Computed values

CaPtZn₂ (010) in Cmcm by r²SCAN → surface energy 0.75 J/m²